Simulation summary

H-covered Si(001)-(2×1) with rebonded SB step edges, apart from the reacting sites, reaction SiH2Cl2(g) → SiHCl2* + H* (dissociative adsorption) at two neighbouring rebonded atoms at a step's foot (bare Si and bare Si), 4.73 nm² surface cell by RPBE//r2SCAN+rVV10 (remark: not checked against measurements) -> adsorption energy before reaction (negative if bound) 0.16 eV, reaction energy with the separated reactants as the zero of energy, to the product -1.99 eV
F/Ge(100)-(2×1) with F-Ge-Ge-F dimers, etch step (*Ge)2(*GeF)GeF + HF(g) → (*Ge)2GeF2 + *GeHF (HF breaking the Ge-Ge dimer bond), 1.28 nm² surface cell by r2SCAN+rVV10 (remark: not checked against measurements) -> reactant adsorption energy (negative if bound) -0.50 eV, product energy minus the sum of the isolated reactant energies -0.94 eV